| Compound | System | Theory | Remark | Initial-state Ga 1s core-level shift (CLS) from the mean Ga binding energy in the defect-free film [eV] | ΔE_B(Ga 1s, initial state) with respect to the same site in the defect-free cell [eV] |
|---|---|---|---|---|---|
| glassy InGaZnO4 | Ga atom (bonded to 4 O; 3.47 Å from the defect) at an O vacancy holding one H (charge +1; as H on metal; the missing O was bonded to 3 In and 1 Ga; nearest metals In at 2.2 Å, Ga at 2.3 Å, In at 2.3 Å, In at 2.7 Å and Ga at 3.6 Å) | r²SCAN | not checked against measurements; a learned potential made the glass; without the cell's charged background, about 0.2 eV higher per unit of positive charge; with the core hole its sign may differ | -0.35 | -0.09 |